First-principles data

MACE-MPA-0 (machine-learned potential) predicts that an atomically thin sheet of HfZrTaS6 (biaxial in-plane strain ε = +3%) has a strain energy Es of 19.22 meV atom⁻¹ and a mean in-plane stress (σxx + σyy)/2 (negative in compression) of 2.544 N/m.